First-principles data

formula, case, method, remark, result
amorphous Si3N4 surface with 4.3 NH2 nm⁻² and 4.3 NH nm⁻², "reaction [C5H7O2]* + HfCpCl3 → Cl* + [C5H7O2]Hf(C5H5)Cl2 (HfCpCl3 = trichloro(cyclopentadienyl)hafnium) at a full inhibitor layer of acetylacetone (enol) (bound by Hacac + NH2* → C5H7O2* + NH3; 3.4 per nm²), 10 Pa gas pressure, 1.16 nm² cell", transition-state theory on ωB97M-V//r²SCAN+rVV10, "not checked against measurements; from a constrained structure, not a true saddle; its edge-sharing tetrahedra may be unusually reactive; one patch of a glass that a learned potential made; the final products' energy is unknown; the slab has a lower form; with estimated vibrations", "log10(r_net / s⁻¹) per site at 150 °C, competing reactions neglected -40.9; log10(r_net / s⁻¹) per site at 250 °C, competing reactions neglected -33.8; log10(r_net / s⁻¹) per site at 350 °C, competing reactions neglected -29.0"
amorphous SiO2 surface with an OH density of 4.1 nm⁻², "reaction OH* + EtSH → SEt* + H2O (EtSH = ethanethiol), 10 Pa gas pressure, 1.45 nm² cell", transition-state theory on r²SCAN+rVV10, this method missed its lab check on sticking probabilities; one patch of a glass that a learned potential made; the slab has a lower form, "log10(r_net / s⁻¹) per site at 150 °C, competing reactions neglected -13.1; log10(r_net / s⁻¹) per site at 250 °C, competing reactions neglected -10.7; log10(r_net / s⁻¹) per site at 350 °C, competing reactions neglected -9.0; log10(r_net / s⁻¹) per site at 450 °C, competing reactions neglected -7.8"
bare (0001) face of ruthenium, "reaction AlMe2(OiPr) → AlMe(OiPr)* + Me* (AlMe2(OiPr) = isopropoxodimethylaluminium), 10 Pa gas pressure, 1.01 nm² cell", transition-state theory on r²SCAN+rVV10, this method missed its lab check on sticking probabilities; an upper limit; no saddle was found, "log10(r_net / s⁻¹) per site at 150 °C, competing reactions neglected 4.4; log10(r_net / s⁻¹) per site at 250 °C, competing reactions neglected 4.3; log10(r_net / s⁻¹) per site at 350 °C, competing reactions neglected 4.3; log10(r_net / s⁻¹) per site at 450 °C, competing reactions neglected 4.3"
amorphous HfO2 with 6.7 OH per nm², "reaction OH* + EtOH → OEt* + H2O (EtOH = ethanol), 1.19 nm² cell, gas at 10 Pa", transition-state theory on ωB97M-V//r²SCAN+rVV10, r2SCAN+rVV10 missed its lab check on sticking probabilities; one patch of a glass that a learned potential made, "log10(r_net / s⁻¹) per site at 150 °C, competing reactions neglected 4.1; log10(r_net / s⁻¹) per site at 250 °C, competing reactions neglected 4.1; log10(r_net / s⁻¹) per site at 350 °C, competing reactions neglected 3.9; log10(r_net / s⁻¹) per site at 450 °C, competing reactions neglected 3.6"
bare (110) face of tungsten, "reaction Mo(NMe2)4 → C8H23MoN4* + H* (by C-H scission; Mo(NMe2)4 = tetrakis(dimethylamido)molybdenum) at a full inhibitor layer of aniline (bound by aniline → C6H6N* + ½ H2; 2.0 per nm²), 10 Pa gas pressure, 1.48 nm² cell", transition-state theory on optB88-vdW//r²SCAN+rVV10, not checked against measurements; an unconfirmed saddle; assumes that the H is carried off; with estimated vibrations, "log10(r_net / s⁻¹) per site at 150 °C, competing reactions neglected -1.3; log10(r_net / s⁻¹) per site at 250 °C, competing reactions neglected -2.3; log10(r_net / s⁻¹) per site at 350 °C, competing reactions neglected -2.9"
amorphous Al2O3 with 7.2 OH per nm², "reaction C5HF6O2* + H* → Hhfac at a full inhibitor layer of hexafluoroacetylacetone (enol) (bound by Hhfac + OH* → C5HO2F6* + H2O; 2.7 per nm²), 1.11 nm² cell", transition-state theory on ωB97M-V//r²SCAN+rVV10, r2SCAN+rVV10 missed its lab check on layers' densities and losses; one patch of a glass that a learned potential made; the loss may only thin the layer; the slab has a lower form, "log10(r_net / s⁻¹) per site at 150 °C, competing reactions neglected -4.2; log10(r_net / s⁻¹) per site at 250 °C, competing reactions neglected 0.2; log10(r_net / s⁻¹) per site at 350 °C, competing reactions neglected 3.2; log10(r_net / s⁻¹) per site at 450 °C, competing reactions neglected 5.2"